First-principles data

Task: estimate the vdW-DF-cx result for Ru₃OsTe₄Se₄ (C2/m) (remark: doubtful: it includes the strain energy of another functional's geometry).
Answer: energy of mixing from OsTeSe and RuTeSe in the P2/m structure -0.378 meV/atom